Simulation summary

amorphous InGaZnO4, Zn atom (bonded to 4 O; 2.29 Å from the defect) at interstitial H (charge -1; as H on metal; nearest metals Ga at 1.5 Å, Zn at 2.3 Å, Ga at 2.5 Å, Ga at 2.9 Å and Zn at 3.0 Å)
functional: r²SCAN
remark: such values missed their lab check; a learned potential made the glass; the structure isn't a minimum in HSE06; usually not the lowest form at this charge
C_Q (e²qQ/h) of ⁶⁷Zn: 12.8 MHz
η (EFG): 0.31

β-MoSi$_{2}$, W$_\text{i}$ center
functional: HSE
remark: a lower state may be missing; a charge may not be stable; a further charge may be stable; this method missed its lab check
upper limit of the stable charge-state range: 2 e
lowest stable charge state q: 0.00 e

CCHCHC adsorbed on Rh(111) precovered with 4.0 N per nm², 1.01 nm² cell
functional: rev-vdW-DF2
remark: this method missed its lab check on clean surfaces
formation energy referenced to gas-phase CH$_{4}$ and H$_{2}$: 4.61 eV
ΔE$_{ads}$ relative to the clean surface (positive = weaker adsorption): 0.64 eV

Ir(111)-(2×2) with 0.25 ML of O in fcc sites, Cl atom (in Cl5W; bonded to W; Cl-W 2.25 Å; one of 2 alike) of reacted WCl6 (split into Cl5W (on Ir and O) and Cl (on Ir)), θ = 0.98 nm⁻²
functional: PBEsol ΔSCF on r2SCAN+rVV10 geometries
remark: not checked against measurements; other products may be lower
ΔBE(Cl 2p3/2) vs. Cl bonded to W in WCl$_{6}$(g) (adsorbate-free surface work function Φ added): -1.82 eV

Pd + Ta system (two neutral atoms in free space), lowest-energy state found, classical scattering from the repulsive branch, as a function of c.m. collision energy
functional: scalar-relativistic ωB97M-V
remark: not checked against measurements
momentum transfer cross-section σ$_{mt}$ at a collision energy of 100 eV: 4.87 Å²
momentum transfer cross-section σ$_{mt}$ at a collision energy of 300 eV: 3.27 Å²
momentum transfer cross-section σ$_{mt}$ at a collision energy of 1000 eV: 1.95 Å²
momentum transfer cross-section σ$_{mt}$ at a collision energy of 3000 eV: 1.11 Å²

interstitial Al impurity in carbon-doped silicon oxide (SiCOH) with 2 CH3 per 3 Si, E$_{F}$ = (E$_{VBM}$ + E$_{CBM}$)/2
functional: HSE06 on r2SCAN geometries
remark: not checked against measurements; the glass is a bond-switching model
stable charge state q: 1 e

cubic AsB in F-43m, #216, Mg$_\text{B}$ center, charge -1, defect conc. 1E20 cm-3, w/o free-carrier scattering
functional: HSE06 (partly with r2SCAN force constants) + T-matrix and Boltzmann transport
remark: the same calculation in r2SCAN missed its lab check on dopants that give free carriers
mean rate of pure mass-difference scattering of phonons by defects at 1.5 THz: 0.0071 ns⁻¹
mean rate of pure mass-difference scattering of phonons by defects at 2 THz: 0.024 ns⁻¹
mean rate of pure mass-difference scattering of phonons by defects at 3 THz: 0.15 ns⁻¹
mean rate of pure mass-difference scattering of phonons by defects at 4 THz: 0.75 ns⁻¹
mean rate of pure mass-difference scattering of phonons by defects at 6 THz: 2.0 ns⁻¹
mean rate of pure mass-difference scattering of phonons by defects at 8 THz: 0.52 ns⁻¹

perovskite phase of RbTaO$_{3}$, stress-free, space group Amm2, pseudocubic axes a ≤ b ≤ c
functional: GGA-PBEsol
remark: the same calculation in PBEsol on the r2SCAN+rVV10 structure missed its lab check; its symmetry isn't settled; one mode may be slightly unstable
ε$_{∞}$ along a: 5.66
high-frequency dielectric constant along b: 5.47
cc component of the high-frequency dielectric tensor ε$_{∞}$: 5.45

gas-phase reaction Os(CO)3 → Os(CO)2 + CO
functional: a collision-limit estimate on PBE0-D3(BJ)
remark: not checked against measurements; spin-orbit coupling is treated only roughly; a ground state's spin is unsure
log10 of the upper-bound first-order rate constant (s⁻¹) in the high-pressure limit at 200 °C: -8.5
log10 of the upper-bound first-order rate constant (s⁻¹) in the high-pressure limit at 300 °C: -4.1
log10 of the upper-bound first-order rate constant (s⁻¹) in the high-pressure limit at 400 °C: -1.1

transfer of one fluorine atom from adsorbed Al(CH$_{3}$CH(CH$_{2}$)CH$_{3}$)F$_{2}$ to the Al/Rh-terminated RhAl(110) surface leaving adsorbed Al(CH$_{3}$CH(CH$_{2}$)CH$_{3}$)F
functional: optB88-vdW//rev-vdW-DF2
remark: this method puts whole depositions too far uphill
reaction energy with each species adsorbed separately: 0.66 eV

fluorinated In$_{2}$O$_{3}$(111) surface of the bixbyite phase at a F coverage of 3.4 nm⁻², ligand transfer F* + BCl3 → Cl* + BFCl2, which hands Cl to a top In atom (originally bonded to 3 O and 3 F), 1.78 nm² slab cell
functional: r2SCAN+rVV10
length of the newly formed Cl-In bond in the product: 2.62 Å

gas-phase reaction Bi(SiH3)3 → Bi(SiH3)2 + SiH3
functional: r2SCAN-D4//PBE0-D3(BJ)
remark: not checked against measurements
enthalpy of bond dissociation at 298 K: 205.9 kJ/mol

amorphous HfO$_{2}$ with 6.7×10¹⁴ OH/cm², inhibitor layer of butyltrihydroxysilane (bound by Si(nBu)(OH)3 + OH* → SiC4H11O3* + H2O), in-plane cell area 1.19 nm²
functional: ωB97M-V//r2SCAN+rVV10
remark: r2SCAN+rVV10 missed its lab check on layers' densities and losses; one patch of a glass that a learned potential made; sensitive to the site; some protons have moved
saturated surface coverage, with filling stopped when sites run out or the energy gain per further molecule is more than 1.3 eV below that of the first: 4.2 molecules per nm²

the gas-phase oxidative addition Ir(MeCp) + H2 → IrH2(MeCp)
functional: PW6B95-D3(BJ)//ωB97X-D3(BJ)
remark: the same calculation in ωB97M-V missed its lab check on transition metals' reaction enthalpies; strong spin-orbit coupling is left out
reaction enthalpy ΔH$_{r}$ (298 K): -257.8 kJ/mol

an extra Ir atom in organosilicate glass (SiCOH) with two methyl groups to three Si, charge +2, mean over cells' lowest sites
functional: r²SCAN
remark: the glass is a bond-switching model
atoms-in-molecules (AIM) charge on Ir: 0.78 e
total magnetic moment: 1 Bohr magnetons

an isolated pair of neutral Na and Rb atoms, lowest electronic state found, spin-unrestricted
functional: scalar-relativistic CCSD(T)
remark: unlike r2SCAN's
N$_{α}$ − N$_{β}$ at R = 0.8 Å: 0.00

clean Si(001)-(2×1) surface with rebonded SB step edges, reaction SiH3Cl(g) → SiH2Cl* + H* (dissociative adsorption) at two neighbouring rebonded atoms at a step's foot (bare Si and bare Si), in-plane supercell area 4.73 nm²
functional: r2SCAN+rVV10
remark: this method missed its lab check on barriers; a structure isn't fully relaxed; the steps were kept buckled, though a level form with spins is lower in some methods
activation energy of the reverse reaction: 2.13 eV

gas-phase dissociation TaMeCl2⁺ → TaMeCl + Cl⁺
functional: ωB97M-V//ωB97X-D3(BJ)
remark: not checked against measurements; a ground state's spin is unsure
E$_{diss}$ at 0 K: 10.99 eV

the reaction SiCl2OCH(CH2N(CH3)2)(CH3)* → dmap* + SiCl2* on Ni/Si-terminated NiSi(010) (axes b < a < c), dmap: 1-dimethylamino-2-propoxide
functional: harmonic transition-state theory on r2SCAN+rVV10//rev-vdW-DF2
remark: the same calculation in rev-vdW-DF2 missed its lab check on barriers
log10 of the site-normalized backward rate constant in s⁻¹ at unit coverages, 300 °C: 2.9

gaseous W(NtBu)(NMe2), name: (tert-butylimido)(dimethylamido)tungsten
functional: ωB97M-V//ωB97X-D3(BJ)
remark: not checked against measurements; a ground state's spin is unsure; spin-contaminated
ionization energy without geometry relaxation: 7.00 eV
adiabatic ionization energy: 6.14 eV

the gas-phase reaction RuO4 + Si(OH)2(OSiH3)2 → RuO3(OSi(OH)(OSiH3)2)(OH), second reactant: a molecular model of a geminal silanol; surface modeled: silica
functional: r2SCAN-D4//ωB97X-D3(BJ)
remark: not checked against measurements; a species has a lower, rearranged form
reaction enthalpy ΔH$_{r}$ (298 K): 84.9 kJ/mol

the reaction CO2* → CO* + O* on Pt(111)
functional: rev-vdW-DF2
remark: this method missed its lab check
activation energy from the adsorbed reactant: 1.12 eV
saddle-point energy with respect to the gaseous reactant: 0.95 eV

gaseous SiH(OMe)3, name: trimethoxysilane
functional: binary-encounter-Bethe (BEB) theory on Hartree-Fock orbitals with an ωB97M-V threshold
remark: not checked against measurements
total electron ionization cross section at 12 eV: 0.251 Å²
total electron ionization cross section at 15 eV: 1.27 Å²
total electron ionization cross section at 20 eV: 4.07 Å²
total electron ionization cross section at 30 eV: 9.16 Å²
total electron ionization cross section at 50 eV: 13.9 Å²
total electron ionization cross section at 70 eV: 15.3 Å²

a-SiO$_{2}$ with OH coverage of 4.1 nm⁻², C atom (in a molecule with no bond to the surface; bonded to 3 C) of intact adsorbed benzaldehyde, θ = 0.69 nm⁻²
functional: r2SCAN ΔSCF on r2SCAN+rVV10 geometries
remark: its lab check passed, but had no case like this; one small patch, and a learned potential made the glass; the surface is metastable, as it has a lower form; at best metastable, as a reacted form is lower
C 1s binding energy (referenced to the vacuum level of the adsorbate-free surface, calibrated to one measured line): 290.73 eV

H-decorated N dangling bond at an Si–N–Si site close to the Si$_{2}$N$_{2}$O-on-Si(001) interface, within non-crystalline Si$_{2}$N$_{2}$O, 0.4 Å from interface no. 1
functional: HSE
remark: one site in one model; a lower structure may be missing; not checked against measurements
passivation energy relative to H$_{2}$ molecules (negative if exothermic) with the Fermi level at Si midgap: -0.74 eV

tetragonal Bi$_{3}$In$_{4}$Pb in I4/mcm, #140, structure optimized with r2SCAN
functional: r2SCAN+SOC
remark: without dispersion, so weakly bound layers or chains may lie too far apart
average Fermi velocity: 4.19 ×10⁵ m/s

the gas-phase dissociative ionization e⁻ + GaFCl → GaF⁺ + Cl + 2 e⁻
functional: r2SCAN-D4//ωB97X-D3(BJ)
remark: not checked against measurements
thermochemical onset at 0 K: 12.56 eV

S substituting for Ti at the coincidence interface of C54 TiSi2(001) with Ru(0001), interfacial solute concentration 1 atom per 0.79 nm², surface meshes matched 1:3, azimuthal rotation 29.9°, epitaxial strains in Ru of 2% and 1.4%, Miller indices for a < b < c
functional: r²SCAN
remark: not checked against measurements; an idealized interface, with no sites tried inside the Ru; the conductor would break within itself first
free-surface segregation energy from a substitutional site in bulk TiSi2 (negative if bound) (solute on the Ru fracture surface): -5.68 eV

gaseous Ni(OMe)⁺, triplet, cation of: methoxonickel
functional: B2GP-PLYP-D3(BJ)//ωB97X-D3(BJ)
remark: the singlet is spin-contaminated, so the true gap is probably about twice this
singlet–triplet splitting ΔE$_{ST}$ (singlet minus triplet, no ZPE): 0.02 eV

initially bare InP(110), after adsorbing 16.3 F per nm², reaction F(g) → F(surface), 1.47 nm² cell
functional: r2SCAN+rVV10
remark: this method missed its lab check on metals; a rebuilt layer, which a real surface needn't reach
mean ΔE$_{rxn}$ from zero up to this coverage: -4.36 eV

dissociative ionization of gaseous BaCl by electron impact to give Ba + Cl⁺ + 2 e⁻
functional: r2SCAN-D4//ωB97X-D3(BJ)
remark: not checked against measurements
thermochemical onset at 0 K: 18.07 eV

zinc-blende BP in F-43m, Ge on B's site, charge +1, no free-carrier scattering, 1e20 defects/cm³
functional: PBEsol (partly with r2SCAN force constants) + T-matrix and Boltzmann transport
remark: the same calculation in r2SCAN missed its lab check on dopants that give free carriers; from a small supercell, whose images affect the defect strongly
lattice thermal conductivity reduction at room temperature: 65 %
extra thermal resistivity at room temperature: 3.8 m K/kW